Computed values

We ran vdW-DF3-opt1 on Au3PSe4 (I-42m) and found that its atomic volume is 24.4 Å³/atom.
When EuPtGe3 (I4mm) is calculated with LDA (VWN) (remark: doubtful: the average over energy may be far from the value at the Fermi level itself, and can even change the other way), the D(E) averaged from about 0.2 eV below to about 0.2 eV above EF is 0.692 states/eV per atom and the spin polarization ratio near the Fermi energy is 52.94 %.
We ran MACE-MPA-0 (machine-learned potential) on Fe4TiHf (P-3m1) and found that its modulus of rigidity (Hill average) is 62.63 GPa, its aggregate Young's modulus Y (VRH) is 165.6 GPa, its elastic constant C11 is 245.6 GPa, its elastic constant C12 is 116.8 GPa, its elastic constant C13 is 102.3 GPa and its elastic constant C33 is 264.0 GPa.
When CuZrMg2 (P4/mmm) is calculated with LAK, the D(E) averaged from about 0.2 eV below to about 0.2 eV above EF is 0.702 states/eV per atom and the avg. Fermi velocity vF is 5.075 10⁵ m/s.
When Ga2PSb (P3m1) is calculated with PET-MAD-S 1.6 (machine-learned potential), the bulk modulus B is 61 GPa.
We ran vdW-DF3-opt2 on AlGeS3 (P-31m) and found that its atomic volume is 20.2 Å³/atom.
We ran TM on Ni3Pd2Co3 (P3m1) (remark: doubtful: it includes the strain energy of another functional's geometry) and found that its E_f is 0.09 eV per atom.
When GeSe2 (P3121) is calculated with MS2, the mh* (harmonic average over directions) is 0.794 m₀.
When AlAgF6 (R-3) (-2% uniaxial strain along [0001]) is calculated with PBEsol, the atomic volume is 11.9 Å³/atom.
When vanadium metal (Im-3m) (ε_[111] = +1.5%, uniaxial) is calculated with r2SCAN, the D(E) averaged from about 0.2 eV below to about 0.2 eV above EF is 1.702 states/eV per atom, the avg. Fermi velocity vF is 4.075 10⁵ m/s, the strain energy per atom is 0.506 meV/atom and the longitudinal stress in uniaxial tension (+) or compression (−) is 0.897 GPa.
We ran OFR2 on NiCo5 (Cmmm) and found that its magnetization M is 1.50 μB/atom.
When CoCdO2 (P4/nmm) is calculated with PBEsol (remark: not the ground state), the D(E) averaged from about 0.2 eV below to about 0.2 eV above EF is 0.751 states/eV per atom, the spin polarization ratio near the Fermi energy is -95.27 % and the largest local spin magnetic moment μ_spin is 2.422 μ_B.
We ran r²SCAN+D3(BJ)-ATM on NaLi2AgI4 (Ama2) and found that its E_f is -1.28 eV per atom.
We ran BEEF-vdW on BaEr2PdO5 (Immm) (remark: doubtful: the cell isn't fully relaxed) and found that its magnetization M is 0.74 μB/atom.
We ran MACE-MPA-0 (machine-learned potential) on RuMg2H6 (Fm-3m) (ε_[111] = +1%, uniaxial) and found that its strain energy per atom is 0.364 meV/atom and its longitudinal stress in uniaxial tension (+) or compression (−) is 1.419 GPa.
We ran optPBE-vdW on Sc3Zn (Pm-3m) and found that its E_f is -0.12 eV per atom.
When thallous nitrite (P3121) ((0001)-plane biaxial strain: -2.4%) is calculated with GLLB-SC, the calculated minimum direct energy gap is 3.276 eV.
We ran r²SCAN+rVV10 on B7N2P2As3 (Cm) and found that its mh* (harmonic average over directions) is 0.285 m₀.
When Au2MnCd (Fm-3m) is calculated with WC, the D(E) averaged from about 0.2 eV below to about 0.2 eV above EF is 0.451 states/eV per atom, the avg. Fermi velocity vF is 8.063 10⁵ m/s, the spin polarization ratio near the Fermi energy is -35.10 % and the largest local spin magnetic moment μ_spin is 3.803 μ_B.
When Ag2CoSc3 (Cmmm) ((001)-plane biaxial strain: +2.4%) is calculated with PBEsol, the D(E) averaged from about 0.4 eV below to about 0.4 eV above EF is 0.793 states/eV per atom, the strain energy per atom is 7.787 meV/atom and the avg. in-plane stress (+ = tension) is 2.953 GPa.
When In3P2Sb (I4/mmm) is calculated with r²SCAN-L, the D(E) averaged from about 0.2 eV below to about 0.2 eV above EF is 0.538 states/eV per atom.
We ran HSE06@PBE on rubidium orthosilicate (P-1) (ε_[100] = -1%, uniaxial) and found that its calculated E_gap is 4.31 eV.
We ran r2SCAN on Zr2HfN (Immm) ((001) biaxial strain, ε∥ = +1.5%, ε⊥ = 0) and found that its D(E) averaged from about 0.2 eV below to about 0.2 eV above EF is 0.471 states/eV per atom, its avg. Fermi velocity vF is 4.061 10⁵ m/s, its strain energy per atom is 9.413 meV/atom and its avg. in-plane stress (+ = tension) is 5.530 GPa.
When NiCo3 (Pm-3m) (under an applied pressure of 8 GPa) is calculated with r2SCAN, the magnetization M is 1.53 μB/atom.